r2SCAN + spin-orbit coupling gives Cu2CdSnSe2S2 (Fmm2, orthorhombic) (remark: The undoped crystal's own electrons and holes change the coefficient by 10 μV/K or more up to 10¹⁸ per cm³ at 300 K, up to 10¹⁹ at 600 K and up to 10²⁰ at 900 K, and the second set's often at heavier doping and lower temperature too. Those values, of which some even have their sign reversed, hang on the gap, and on giving electrons and holes the same relaxation time. r2SCAN usually makes a gap too narrow. HSE06 gives these bands a gap of 0.82 eV) a undoped Seebeck coefficient (300 K) of -241 μV/K, a undoped Seebeck coefficient (600 K) of -116 μV/K and a undoped Seebeck coefficient (900 K) of -82 μV/K. r2SCAN meta-GGA gives Cu3PSe2S2 (Pmn2_1, orthorhombic) a strongest Raman line of 288 cm-1, a strongest Raman line percent of area of 37, a strongest Raman line efficiency of 29000 ×10⁻⁹ per cm per sr, a total Raman efficiency of 79000 ×10⁻⁹ per cm per sr and a mean electronic permittivity of 10.19. r2SCAN meta-GGA gives Pt2Ge (I4/mmm, tetragonal) a plasma energy (a) of 6.0 eV and a plasma energy (c) of 9.1 eV. r2SCAN meta-GGA gives HgZn(SeCN)4 (I-4, tetragonal) a vibrational free energy (50 K) of 77 meV/atom, a vibrational free energy (100 K) of 72 meV/atom, a vibrational free energy (200 K) of 52 meV/atom, a vibrational free energy (298 K) of 24 meV/atom, a vibrational free energy (600 K) of -99 meV/atom and a vibrational free energy (1000 K) of -314 meV/atom. r2SCAN meta-GGA gives K3MnCrO8 (R3m, rhombohedral) a strongest infrared line of 904 cm-1, a strongest infrared line's intensity of 1402 km/mol, a total infrared intensity of 4178 km/mol and a highest polar longitudinal frequency of 1027 cm-1. r2SCAN+rVV10 gives Mg2HgSe3 (Cc, monoclinic) a mean phonon frequency (Mg) of 250 cm-1, a mean phonon frequency (Hg) of 59 cm-1 and a mean phonon frequency (Se) of 139 cm-1. r2SCAN meta-GGA gives HfRuIrGa (F-43m, cubic) (300 K) a frequency below which heat is carried (50%) of 92 cm-1 and a frequency below which heat is carried (90%) of 169 cm-1. r2SCAN+U gives BaMnO3 (P63cm) (at 300 K) a lattice thermal conductivity of 13 W/(m K), an isotopically pure lattice thermal conductivity of 13 W/(m K), a lattice thermal conductivity in 100 nm grains of 10 W/(m K), a lattice thermal diffusivity of 5.4 mm²/s, an isochoric heat capacity of 2.33 MJ/(m³ K) and a heat capacity weighted anharmonic linewidth percent of frequency of 1.8. r2SCAN meta-GGA gives Pd21Ge8 (I4_1/a, tetragonal) (300 K) a frequency below which heat is carried in 100 nm grains (50%) of 30 cm-1 and a frequency below which heat is carried in 100 nm grains (90%) of 123 cm-1. HSE06 + spin-orbit coupling gives hole-type charge carriers in Li2TaNbO6 (P4mm, tetragonal) a highest power factor over relaxation time (300 K) of 30 ×10¹⁰ W/(m K² s), a highest power factor over relaxation time (600 K) of 57 ×10¹⁰ W/(m K² s) and a highest power factor over relaxation time (900 K) of 78 ×10¹⁰ W/(m K² s). r2SCAN+U and HSE06 gives hexagonal elpasolite Cs2NaCrF6 an electronic permittivity of 2.25, an ionic permittivity of 3.84, a refractive index of 1.50, a birefringence of 0.005, a reflectance below the gap of 0.040 and an electronic polarisability of 11.9 Å³ per formula unit. r2SCAN+rVV10 predicts that NbVS5 (P21/m) has an energy of formation of -1.02 eV/atom.